Computed values

compound; symmetry; system; theory; result
(1 1 0)-oriented SnS surface; Pnma; d_slab = 5.6 Å; DFT (PBEsol); specific surface energy 0.5 J m-2
InGaAlN₃; P3m1; point defect Hg_In (site 1 of 2), 1 in every 6 substituted; DFT (PBEsol); "a 3.251 Å; c lattice constant 16.20 Å; ⟨d⟩ from the doped site to its 4 NNs 2.217 Å; lattice volume change on a per-atom basis -0.052 %"
ordered W₀.₂₅Mo₀.₇₅N; P-6m2; -; MACE-MPA-0 (machine-learned potential); wavenumber of the lowest-lying optical phonon at the Brillouin zone centre (negative if imaginary) 102.9 cm⁻¹
(1 0 0)-oriented ordered Sr₀.₅Ca₀.₅TiO₃ surface; I-42m; d_slab = 5.4 Å; r2SCAN meta-GGA; valence band maximum below the vacuum level 5.8 eV